Calculated properties

1. Cr at the Ru/TiN coincidence phase boundary, (0001) plane of Ru against the N-terminated (111) plane of TiN, solute replacing the most open Ru atom, one per 1.01 nm², 16:13 surface-cell coincidence, 13.9° rotation, strain on TiN 0.3% and 0.3%: r2SCAN meta-GGA (remark: not checked against measurements; an idealized interface, with no sites tried inside the TiN) dopant or impurity segregation energy, bulk Ru substitutional site as zero (negative if trapped) -0.12 eV
2. the aqueous cleavage of the Si-N bond of SiF3-NHSiH3 (a cluster model of silicon nitride) by acid hydrolysis with H3O⁺, 1 further explicit water, etchant at 1 mol/L, associative path: ωB97M-V/SMD//B3LYP-D4 (remark: this method missed its lab check; with so few waters the separated reactants lie too high, so the etchant seems too reactive) E<sub>elec</sub>(PC) rel. to isolated reactants -102.3 kJ mol⁻¹